First-principles data

Compound  Case  Functional  Remark  Thermodynamic transition level ε(0/-1) relative to the valence band maximum of amorphous In2O3 [eV]
oxygen vacancy with incorporated nitrogen near the interface between amorphous HfO2 and the amorphous In2O3 beneath it  2.0 Å deep in a-HfO2, measured from interface 1  HISS  one site in one model; a metastable level in HSE06; the same calculation in HSE06 missed its lab check  2.38